Calculated properties

MgCoNi (Imma)
functional: DFT-r2SCAN
volume: 13.2 Å³/atom

Ca2Ti3O8 (calcium titanium oxide) (C2/m)
functional: DFT-r2SCAN
magnetic moment: 0.00 μB/atom

GeAs4Te7 (P-3m1), (10-12) surface plane
functional: DFT-r2SCAN
remark: may be polar
surface energy: 0.20 J/m2

BiSc3Te2 (bismuth scandium telluride) (Immm)
functional: DFT-r2SCAN
bulk modulus: 65 GPa

Na6ScNb3Si6O24 (P1), (010) surface plane
functional: DFT-r2SCAN
remark: may be polar
surface energy: 1.04 J/m2

V5CAs3 (P63/mcm), without spin polarization
functional: DFT-r2SCAN
volume: 12.7 Å³/atom

YCu4Si2 (yttrium copper silicide) (Cmmm)
functional: r2SCAN, from the Fermi surface
mean plasma frequency: 6.13 eV

rhombohedral BaTiO3 (R3m)
functional: DFT-r2SCAN
shear modulus: 52 GPa
Young's modulus: 137 GPa
experiment: BaTiO3 (P4mm): Young's modulus = 110 GPa; BaTiO3 (tetragonal, P4mm): shear modulus = 67 GPa (polycrystal, 293 K)

Sb3AsS6 (Pmc21)
functional: DFT-HSE06
theoretical least direct gap: 1.47 eV
theoretical band gap with spin-orbit coupling: 1.43 eV

GdNi3ZnB (gadolinium nickel zinc boride) (P6/mmm)
functional: DFT-r2SCAN
formation energy: -0.50 eV/atom

famatinite-type Cu3AsSe4
functional: r2SCAN+rVV10
magnetic moment: 0.00 μB/atom

Pd4Te (Fdd2), (051) surface
functional: DFT-r2SCAN
surface energy: 1.09 J/m2

MgCo7B16O32 (C2)
functional: r2SCAN+U
density: 4.22 g/cm³
energy above competing phases: 48 meV/atom

CdGaON (Pca21), Zn_Ga
functional: r2SCAN, against HSE06's band edges
defect's acceptor level, above the valence-band top: 0.76 eV
defect's classical barrier to capture: 0.29 eV
peak energy of the acceptor's emission: 0.59 eV

Y4InN3 (yttrium indium nitride) (P63/mmc)
functional: r2SCAN+rVV10
bulk modulus: 121 GPa

scheelite-type CaMoO4 (I41/a)
functional: DFT-HSE06
magnetic moment: 0.00 μB/atom

intermetallic Sr4Pd5Zn3 (P-6m2)
functional: DFT-r2SCAN
density: 6.26 g/cm³
energy above competing phases: 58 meV/atom
cohesive energy: 3.24 eV/atom
states at Fermi level: 0.43 per eV per atom

Fe7Ga3 (C2/m)
functional: DFT-r2SCAN
bulk modulus: 152 GPa

TiTeSe (P3m1)
functional: r2SCAN+rVV10
shear modulus: 22 GPa
Young's modulus: 53 GPa

Ca2BiScO6 (calcium bismuth scandium oxide) (P21/c)
functional: r2SCAN+rVV10
shear modulus: 81 GPa
Young's modulus: 207 GPa

InSnCl3 (R-3)
functional: vdW-DF-cx
magnetic moment: 0.00 μB/atom

Zr3Te2 (I4/mmm)
functional: DFT-r2SCAN
bulk modulus: 41 GPa

Sc2Se3 (scandium selenide) (Fddd), Sr_Sc
functional: a hydrogen-like model (on r2SCAN's band mass)
remark: a hydrogen-like estimate
defect's acceptor level, above the valence-band top: 0.01 eV
defect's deepest level, from the nearer band edge: 0.01 eV

Ga2AlAsTe3 (P1), (203) surface plane
functional: DFT-r2SCAN
surface energy: 0.44 J/m2